{"formula": "monoclinic CuPd7S8", "sg": "P2/m", "xc": "r²SCAN", "incompressibility [GPa]": 122}
{"formula": "rhombohedral MgCN2", "sg": "R-3m", "xc": "r²SCAN", "incompressibility [GPa]": 106}
{"formula": "orthorhombic Ba3Pd2Te", "sg": "Cmmm", "xc": "r²SCAN+rVV10", "incompressibility [GPa]": 27}
{"formula": "α-NiS", "xc": "r²SCAN", "incompressibility [GPa]": 113, "experimental value": "bulk modulus = 156 GPa (NiAs type, diamond-anvil powder XRD)"}
{"formula": "Al3VO6", "sg": "P21/m", "xc": "r²SCAN+U", "incompressibility [GPa]": 196}
{"formula": "cubic MnIr2Be", "sg": "Fm-3m", "xc": "r²SCAN", "incompressibility [GPa]": 253}
{"formula": "HfN", "sg": "P63/mmc", "xc": "r²SCAN", "incompressibility [GPa]": 278, "experimental value": "HfN (Fm-3m): bulk modulus = 260 GPa"}
{"formula": "monoclinic KTi6O12", "sg": "C2/m", "xc": "r²SCAN", "incompressibility [GPa]": 156}
{"formula": "orthorhombic PdIn2O4", "sg": "Immm", "xc": "r²SCAN+rVV10", "incompressibility [GPa]": 165}
{"formula": "monoclinic BaAgPO4", "sg": "P21/c", "xc": "r²SCAN", "incompressibility [GPa]": 53}
{"formula": "Mg5PtV12O36", "sg": "P-1", "xc": "r²SCAN", "incompressibility [GPa]": 56}
{"formula": "orthorhombic GdGa", "sg": "Cmcm", "xc": "r²SCAN", "incompressibility [GPa]": 67}
{"formula": "hexagonal Ho2Cu3ScO6", "sg": "P63/mcm", "xc": "r²SCAN", "incompressibility [GPa]": 139}
{"formula": "monoclinic ZnCo2N2", "sg": "C2/m", "xc": "r²SCAN", "incompressibility [GPa]": 108}
{"formula": "rhombohedral Re7NiSi8", "sg": "R3", "xc": "r²SCAN", "incompressibility [GPa]": 253}
{"formula": "anti-CdI2-type Ti2O", "sg": "P-3m1", "xc": "r²SCAN", "incompressibility [GPa]": 198}